First-principles data

[DD-PBE0 on HSE06 geometries] monoclinic ZrO2, F_i-Nb_Zr pair, charge +1, spin 1/2, about C1 symmetry, nucleus: Nb with 7 O at 1.91 to 2.33 Å, part of the defect, 3.91 Å from the atom with the most spin (remark: not checked against measurements; a lower, rearranged state exists): ⁹³Nb quadrupole coupling constant e²Qq/h = -81.0 MHz